Sn3Te2I2 (C2/m) was studied in r2SCAN+rVV10, where its mean atomic volume equals 36.6 Å^3/atom.

Within r2SCAN meta-GGA, the 119Sn Mössbauer spectrum of Pt6AgSn (P4/mmm) is found to have a tin isomer shift referenced to SnO2 or CaSnO3 of 1.24 mm/s, a quadrupole splitting (QS) at the Sn site of 0.17 mm/s, an EFG V_zz (Sn) of -2.02 ×10²¹ V/m² and an electric field gradient asymmetry η at the tin nucleus of 0.00.

Within r2SCAN meta-GGA, K2B6H6 (potassium closo-hexaborate) (Fm-3m) is found to have an elastic stiffness constant C11 of 28.0 GPa, an elastic stiffness constant C12 of 13.0 GPa and an elastic stiffness constant C44 of 10.5 GPa.

Sc3Al2Ge4 (C2/m) was studied in r2SCAN meta-GGA, where its elastic stiffness constant C11 equals 143 GPa, its elastic stiffness constant C12 equals 43.8 GPa, its elastic stiffness constant C13 equals 45.2 GPa, its elastic stiffness constant C22 equals 158 GPa, its elastic stiffness constant C23 equals 71.5 GPa and its elastic stiffness constant C33 equals 125 GPa.

Within r2SCAN meta-GGA, Sr2ZnSn3 (Pmm2) is found to have a λ at the reflectance dip of 700 nm and a reflectance at the dip of 37 %.

Within r2SCAN+rVV10, C4H8CdO6 (P2_1/c) is found to have an effective electron mass at 3° to the ab-plane normal of 0.73 m₀, an electron effective mass m_e* at 3° from a of 0.97 m₀ and an electron effective mass along b of 1.3 m₀.

Sc4GaAl3 (R-3m) was studied in r2SCAN meta-GGA, where its Sc 3d electron count per atom (filled states) equals 2.0, its occupied Sc 3d band center relative to the Fermi level equals -1.93 eV, its Ga 4s electron count per atom (filled states) equals 1.2, its occupied Ga 4s band center relative to the Fermi level equals -6.87 eV, its Ga 4p electron count per atom (filled states) equals 2.4 and its occupied Ga 4p band center relative to the Fermi level equals -2.76 eV.

RbPTeSe3 (C2/m) was studied in r2SCAN+rVV10, where its occupied Te 5p band center relative to the Fermi level equals -2.27 eV, its Se 4p electron count per atom (filled states) equals 4.5 and its occupied Se 4p band center relative to the Fermi level equals -2.45 eV.

Within r2SCAN+U, SrZnVF6 (P312) is found to have a mean atomic volume of 14.5 Å^3/atom.

LaAgW2O8 (silver lanthanum double tungstate) (C2/m) was studied in r2SCAN shifted to the HSE06 gap, where its long-wavelength refractive index equals 2.10, its high-frequency dielectric constant equals 4.42, its RI at 589 nm equals 2.16, its static electronic birefringence equals 0.055, its birefringence at 589 nm equals 0.065 and its Abbe number V_d equals 29.

Within r2SCAN meta-GGA, Heusler Fe2MnGe is found to have a N(E_F) of 0.58 per eV per atom.

The 193Ir Mössbauer spectrum of BaPdIrO6 (P312) was studied in r2SCAN meta-GGA, where its Ir isomer shift δ (vs. Ir metal) equals 0.84 mm/s.

Within r2SCAN meta-GGA, Ba3Pt4In4 (Immm) is found to have a calculated energy band gap of 0.00 eV.

TiMo3N4 (Pm-3m) was studied in r2SCAN meta-GGA, where its optical dielectric constant (real part, 633 nm) equals -22 and its imaginary part of the dielectric function at 633 nm equals 19.

Within r2SCAN meta-GGA, Sc4SbAs2Se (P2/m) is found to have a Sc 3d contribution to N(E_F) in states per eV per Sc atom of 0.46, a Sb 5s contribution to N(E_F) in states per eV per Sb atom of 0.001, a Sb 5p contribution to N(E_F) in states per eV per Sb atom of 0.081, an As 4s contribution to N(E_F) in states per eV per As atom of 0.002, an As 4p contribution to N(E_F) in states per eV per As atom of 0.050 and a Se 4p contribution to N(E_F) in states per eV per Se atom of 0.049.

K3Cu2CrCl9 (C2/m) was studied in r2SCAN+U, where its enthalpy of formation equals -1.51 eV/atom.